When an H atom (neighbours Zn at 1.57 Å (which has 2 O), In at 2.26 Å (5 O); nearest O at 2.68 and 2.80 Å) at an O vacancy holding two H (charge 0; as two H on metals; the missing O was bonded to 1 In, 1 Ga and 1 Zn; nearest metals Ga at 1.7 Å, Zn at 1.8 Å, In at 2.7 Å, Zn at 2.8 Å and In at 3.5 Å) in reduced-density amorphous InGaZnO$_{4}$ (ρ = 5.24 g cm⁻³) is calculated with r²SCAN (remark: such values missed their lab check, which had only other elements; a learned potential made the glass), the quadrupolar coupling C_Q(²H) is 0.075 MHz and the electric field gradient asymmetry parameter is 0.09. We ran LAK on r2SCAN geometries on an H atom (neighbours In at 1.96 Å (which has 5 O), In at 1.99 Å (5 O); nearest O at 2.81 and 2.82 Å) at an O vacancy holding two H (charge +2; as one H on metal and a hydroxyl; the missing O was bonded to 2 In and 1 Zn; nearest metals In at 2.0 Å, In at 2.1 Å, Zn at 2.3 Å, In at 3.2 Å and Zn at 3.3 Å) in amorphous In-Ga-Zn oxide (In:Ga:Zn = 5:1:3) (remark: such values missed their lab check, which had only other elements; a learned potential made the glass) and found that its quadrupolar coupling C_Q(²H) is 0.048 MHz and its electric field gradient asymmetry parameter is 0.26. We ran r²SCAN on an H atom (neighbours Ga at 1.65 Å (which has 4 O), Zn at 2.05 Å (4 O); nearest O at 2.65 and 2.68 Å) at interstitial H (charge -1; as H on metal; nearest metals Ga at 1.6 Å, Zn at 2.0 Å, Ga at 2.6 Å, Ga at 2.9 Å and Ga at 3.0 Å) in amorphous In-Ga-Zn-O (In:Ga:Zn = 1:3:2) (remark: such values missed their lab check, which had only other elements; a learned potential made the glass; usually not the lowest form at this charge) and found that its quadrupolar coupling C_Q(²H) is 0.053 MHz and its electric field gradient asymmetry parameter is 0.14. When an H atom (neighbours Ga at 1.54 Å (which has 3 O); nearest O at 2.49 and 2.53 Å) at an O vacancy holding one H (charge +1; as H on metal; the missing O was bonded to 1 In and 2 Ga; nearest metals Ga at 2.1 Å, Ga at 2.4 Å, In at 2.7 Å, Zn at 3.2 Å and Zn at 3.2 Å) in amorphous In-Ga-Zn-O (In:Ga:Zn = 2:1:2) is calculated with LAK on r2SCAN geometries (remark: such values missed their lab check, which had only other elements; a learned potential made the glass), the quadrupolar coupling C_Q(²H) is 0.091 MHz and the electric field gradient asymmetry parameter is 0.08. When an H atom (of a hydroxyl; nearest O at 0.986 and 2.01 Å; its O has Zn at 1.97 Å (which has 4 O), Zn at 2.05 Å (4 O), In at 2.31 Å (5 O)) at interstitial H (charge -1; as a hydroxyl; nearest metals Zn at 2.4 Å, Zn at 2.4 Å, Zn at 2.5 Å, Ga at 2.8 Å and In at 3.0 Å) in amorphous In-Ga-Zn-O (In:Ga:Zn = 1:1:2) is calculated with r²SCAN (remark: such values missed their lab check, which had only other elements; a learned potential made the glass; it may ionize in a larger cell; metals trap two of the electrons, and in HSE06 such forms are almost never as stable as charge +1), the quadrupolar coupling C_Q(²H) is 0.238 MHz and the electric field gradient asymmetry parameter is 0.03. When an H atom (neighbours Zn at 1.67 Å (which has 3 O), In at 1.96 Å (4 O); nearest O at 2.57 and 2.77 Å) at interstitial H (charge -1; as H on metal; nearest metals Zn at 1.7 Å, In at 2.0 Å, Zn at 3.0 Å, In at 3.0 Å and Zn at 3.5 Å) in amorphous In-Ga-Zn-O (In:Ga:Zn = 2:1:3) is calculated with r²SCAN (remark: such values missed their lab check, which had only other elements; a learned potential made the glass; usually not the lowest form at this charge), the quadrupolar coupling C_Q(²H) is 0.062 MHz and the electric field gradient asymmetry parameter is 0.23. When an H atom (of a hydroxyl; nearest O at 1.016 and 1.54 Å; its O has Ga at 1.91 Å (which has 4 O), Ga at 1.95 Å (5 O)) at interstitial H (charge +1; as a hydroxyl; nearest metals Ga at 2.3 Å, Ga at 2.5 Å, In at 2.7 Å, In at 3.1 Å and In at 3.3 Å) in amorphous In-Ga-O with In:Ga = 2:1 is calculated with r²SCAN (remark: such values missed their lab check, which had only other elements; a learned potential made the glass; includes a lasting rearrangement of the glass), the quadrupolar coupling C_Q(²H) is 0.156 MHz and the electric field gradient asymmetry parameter is 0.15. When an H atom (neighbours Ga at 1.52 Å (which has 4 O); nearest O at 2.40 and 2.55 Å) at an O vacancy holding one H (charge -1; as H on metal; the missing O was bonded to 3 Ga; nearest metals Ga at 1.6 Å, Ga at 1.6 Å, Ga at 2.1 Å, Ga at 3.3 Å and Ga at 3.4 Å) in amorphous Ga$_{2}$O$_{3}$ (a-Ga$_{2}$O$_{3}$) is calculated with LAK on r2SCAN geometries (remark: such values missed their lab check, which had only other elements; a learned potential made the glass; metals trap two of the electrons, and in HSE06 such forms are almost never as stable as charge +1), the quadrupolar coupling C_Q(²H) is 0.092 MHz and the electric field gradient asymmetry parameter is 0.06. When an H atom (neighbours In at 1.82 Å (which has 4 O), In at 2.02 Å (4 O); nearest O at 2.48 and 2.56 Å) at interstitial H (charge -1; as H on metal; nearest metals In at 1.8 Å, In at 2.0 Å, Ga at 2.8 Å, Zn at 3.3 Å and Zn at 3.4 Å) in amorphous In-Ga-Zn-O (In:Ga:Zn = 4:2:3) is calculated with HSE06 on r2SCAN geometries (remark: such values missed their lab check, which had only other elements; a learned potential made the glass; usually not the lowest form at this charge; includes a lasting rearrangement of the glass), the quadrupolar coupling C_Q(²H) is 0.060 MHz and the electric field gradient asymmetry parameter is 0.23. When an H atom (neighbours Zn at 1.75 Å (which has 3 O), Zn at 1.82 Å (4 O), Zn at 2.17 Å (4 O); nearest O at 2.74 and 2.79 Å) at an O vacancy holding one H (charge +1; as H on metal; the missing O was bonded to 1 In and 3 Zn; nearest metals Zn at 1.9 Å, Zn at 2.0 Å, Zn at 2.2 Å, In at 2.4 Å and Zn at 3.0 Å) in amorphous In-Zn-O with In:Zn = 1:1 is calculated with LAK on r2SCAN geometries (remark: such values missed their lab check, which had only other elements; a learned potential made the glass; the sign means little, as η is near 1), the quadrupolar coupling C_Q(²H) is 0.026 MHz and the electric field gradient asymmetry parameter is 0.88. When an H atom (neighbours Zn at 1.61 Å (which has 3 O), In at 1.92 Å (5 O); nearest O at 2.33 and 2.62 Å) at interstitial H (charge -1; as H on metal; nearest metals Zn at 1.6 Å, In at 1.9 Å, Ga at 2.8 Å, In at 2.9 Å and In at 2.9 Å) in amorphous In-Ga-Zn-O (In:Ga:Zn = 1:2:1) is calculated with r²SCAN (remark: such values missed their lab check, which had only other elements; a learned potential made the glass; usually not the lowest form at this charge), the quadrupolar coupling C_Q(²H) is 0.074 MHz and the electric field gradient asymmetry parameter is 0.12. We ran HSE06 on r2SCAN geometries on an H atom (of a hydroxyl; nearest O at 0.980 and 2.02 Å; its O has In at 2.22 Å (which has 4 O), In at 2.28 Å (5 O), In at 2.47 Å (6 O)) at an O vacancy holding two H (charge +2; as one H on metal and a hydroxyl; the missing O was bonded to 4 In; nearest metals In at 2.0 Å, In at 2.1 Å, In at 2.7 Å, In at 2.8 Å and In at 3.8 Å) in amorphous In$_{2}$O$_{3}$ (a-In$_{2}$O$_{3}$) (remark: such values missed their lab check, which had only other elements; a learned potential made the glass) and found that its quadrupolar coupling C_Q(²H) is 0.259 MHz and its electric field gradient asymmetry parameter is 0.06. We ran LAK on r2SCAN geometries on an H atom (of a hydroxyl; nearest O at 0.971 and 1.96 Å; its O has In at 2.20 Å (which has 5 O), In at 2.22 Å (6 O), In at 2.25 Å (5 O)) at interstitial H (charge -1; as a hydroxyl; nearest metals In at 2.4 Å, In at 2.5 Å, In at 2.5 Å, In at 2.6 Å and In at 3.1 Å) in amorphous In-Ga-Zn oxide (In:Ga:Zn = 10:1:1) (remark: such values missed their lab check, which had only other elements; a learned potential made the glass; it may ionize in a larger cell; metals trap two of the electrons, and in HSE06 such forms are almost never as stable as charge +1; includes a lasting rearrangement of the glass) and found that its quadrupolar coupling C_Q(²H) is 0.276 MHz and its electric field gradient asymmetry parameter is 0.04. We ran HSE06 on r2SCAN geometries on an H atom (neighbours Zn at 1.79 Å (which has 3 O), In at 1.92 Å (4 O); nearest O at 2.84 and 2.86 Å) at an O vacancy holding one H (charge +1; as H on metal; the missing O was bonded to 1 In and 2 Zn; nearest metals Zn at 1.9 Å, In at 2.1 Å, Zn at 2.4 Å, Zn at 3.0 Å and Zn at 3.0 Å) in amorphous In-Ga-Zn-O (In:Ga:Zn = 1:3:6) (remark: such values missed their lab check, which had only other elements; a learned potential made the glass) and found that its quadrupolar coupling C_Q(²H) is 0.036 MHz and its electric field gradient asymmetry parameter is 0.77. We ran HSE06 on r2SCAN geometries on an H atom (neighbours Ga at 1.67 Å (which has 4 O), In at 2.01 Å (5 O); nearest O at 2.71 and 2.74 Å) at an O vacancy holding one H (charge -1; as H on metal; the missing O was bonded to 3 In and 1 Ga; nearest metals In at 2.0 Å, Ga at 2.1 Å, In at 2.5 Å, In at 3.3 Å and In at 3.6 Å) in amorphous In-Ga oxide (In:Ga = 3:1) (remark: such values missed their lab check, which had only other elements; a learned potential made the glass; it may ionize in a larger cell; metals trap two of the electrons, and in HSE06 such forms are almost never as stable as charge +1; includes a lasting rearrangement of the glass) and found that its quadrupolar coupling C_Q(²H) is 0.073 MHz and its electric field gradient asymmetry parameter is 0.09. When an H atom (neighbours Zn at 1.60 Å (which has 3 O), Zn at 1.69 Å (3 O); nearest O at 2.65 and 2.76 Å) at an O vacancy holding one H (charge -1; as H on metal; the missing O was bonded to 1 In and 3 Zn; nearest metals In at 1.9 Å, Zn at 1.9 Å, Zn at 2.3 Å, Zn at 2.4 Å and Zn at 3.6 Å) in amorphous In-Zn-O with In:Zn = 1:2 is calculated with r²SCAN (remark: such values missed their lab check, which had only other elements; a learned potential made the glass; it may ionize in a larger cell; metals trap two of the electrons, and in HSE06 such forms are almost never as stable as charge +1), the quadrupolar coupling C_Q(²H) is 0.057 MHz and the electric field gradient asymmetry parameter is 0.77. When an H atom (of a hydroxyl; nearest O at 0.972 and 2.05 Å; its O has In at 2.18 Å (which has 6 O), In at 2.30 Å (6 O), In at 2.42 Å (5 O)) at interstitial H (charge -1; as a hydroxyl; nearest metals In at 2.7 Å, In at 2.8 Å, In at 2.9 Å, In at 3.0 Å and Zn at 3.1 Å) in amorphous In-Ga-Zn-O (In:Ga:Zn = 3:1:1) is calculated with r²SCAN (remark: such values missed their lab check, which had only other elements; a learned potential made the glass; metals trap two of the electrons, and in HSE06 such forms are almost never as stable as charge +1; includes a lasting rearrangement of the glass), the quadrupolar coupling C_Q(²H) is 0.275 MHz and the electric field gradient asymmetry parameter is 0.03. We ran r²SCAN on an H atom (neighbours Zn at 1.67 Å (which has 4 O), In at 1.81 Å (5 O); nearest O at 2.48 and 2.73 Å) at an O vacancy holding one H (charge -1; as H on metal; the missing O was bonded to 2 In, 1 Ga and 1 Zn; nearest metals Ga at 1.9 Å, Zn at 1.9 Å, In at 2.1 Å, In at 2.3 Å and In at 3.7 Å) in amorphous In-Ga-Zn oxide (In:Ga:Zn = 3:1:2) (remark: such values missed their lab check, which had only other elements; a learned potential made the glass; metals trap two of the electrons, and in HSE06 such forms are almost never as stable as charge +1) and found that its quadrupolar coupling C_Q(²H) is 0.083 MHz and its electric field gradient asymmetry parameter is 0.14. We ran r²SCAN on an H atom (of a hydroxyl; nearest O at 1.007 and 1.65 Å; its O has In at 2.24 Å (which has 6 O), In at 2.27 Å (6 O), In at 2.33 Å (6 O)) at interstitial H (charge +1; as a hydroxyl; nearest metals Zn at 2.2 Å, In at 2.5 Å, In at 2.5 Å, Zn at 2.7 Å and In at 2.8 Å) in amorphous In-Zn oxide (In:Zn = 5:1) (remark: such values missed their lab check, which had only other elements; a learned potential made the glass) and found that its quadrupolar coupling C_Q(²H) is 0.176 MHz and its electric field gradient asymmetry parameter is 0.12. We ran HSE06 on r2SCAN geometries on an H atom (of a hydroxyl; nearest O at 1.003 and 1.73 Å; its O has Zn at 2.03 Å (which has 4 O), Zn at 2.05 Å (4 O), Zn at 2.10 Å (4 O)) at interstitial H (charge -1; as a hydroxyl; nearest metals Zn at 2.5 Å, Zn at 2.5 Å, Zn at 2.5 Å, Zn at 2.6 Å and Zn at 3.1 Å) in amorphous In-Ga-Zn-O (In:Ga:Zn = 1:1:4) (remark: such values missed their lab check, which had only other elements; a learned potential made the glass; metals trap two of the electrons, and in HSE06 such forms are almost never as stable as charge +1) and found that its quadrupolar coupling C_Q(²H) is 0.187 MHz and its electric field gradient asymmetry parameter is 0.03.